DFT-r2SCAN gives Sn7Ge3 (space group P-1) a density of 5.56 g/cm³, an energy above competing phases of 29 meV/atom, a cohesive energy of 3.42 eV/atom and a states at Fermi level of 0.01 per eV per atom.
DFT-r2SCAN gives K3DyF6 (space group #189) a density of 2.67 g/cm³ and an energy above competing phases of 155 meV/atom.
DFT-r2SCAN gives CoFeNb2Te4 (space group #156) a density of 6.68 g/cm³, an energy above competing phases of 81 meV/atom and a cohesive energy of 4.30 eV/atom.
r2SCAN+rVV10 gives LaNiCu2 (space group #51) a density of 8.01 g/cm³, an energy above competing phases of 18 meV/atom, a cohesive energy of 4.53 eV/atom and a states at Fermi level of 0.60 per eV per atom.
r2SCAN+rVV10 gives BiAs (bismuth arsenide) (space group #62) (spin polarisation off) a density of 8.59 g/cm³, a cohesive energy of 2.81 eV/atom and a states at Fermi level of 0.013 per eV per atom.
r2SCAN+U gives MnReF6 (space group R-3) a density of 5.20 g/cm³.
DFT-r2SCAN predicts that GaHf3N5 (space group Imm2) has a density of 9.95 g/cm³ and a cohesive energy of 6.62 eV/atom.
r2SCAN+U+rVV10 gives Ni3SnO5 (space group #11) a density of 6.77 g/cm³ and an energy above competing phases of 43 meV/atom.
DFT-r2SCAN predicts that Mn2NiPdCu4 (space group #123) has a density of 8.79 g/cm³, an energy above competing phases of 75 meV/atom, a cohesive energy of 3.98 eV/atom and a states at Fermi level of 0.26 per eV per atom.
DFT-r2SCAN predicts that AcFe5P3 (space group #63) has a density of 7.42 g/cm³, an energy above competing phases of 53 meV/atom, a cohesive energy of 4.67 eV/atom and a states at Fermi level of 0.47 per eV per atom.
r2SCAN+U gives Ba6Ni5O15 (space group #155) a density of 6.21 g/cm³ and an energy above competing phases of -4 meV/atom.
r2SCAN+rVV10 predicts that Mn2GeSe5 (space group P-1) has a density of 5.37 g/cm³, an energy above competing phases of 61 meV/atom, a cohesive energy of 3.60 eV/atom and a states at Fermi level of 0.37 per eV per atom.
DFT-r2SCAN predicts that CoGaAl (space group #63) has a density of 5.91 g/cm³, an energy above competing phases of 32 meV/atom, a cohesive energy of 4.05 eV/atom and a states at Fermi level of 0.31 per eV per atom.
DFT-r2SCAN gives HfVO4 (space group #88) a density of 7.73 g/cm³, an energy above competing phases of 43 meV/atom and a cohesive energy of 6.91 eV/atom.
r2SCAN+rVV10 predicts that Sn2SiO6 (space group #4) has a density of 5.66 g/cm³, an energy above competing phases of 52 meV/atom and a cohesive energy of 5.47 eV/atom.
r2SCAN+U predicts that MnFeAl2Rh4O12 (space group P-6m2) has a density of 6.20 g/cm³.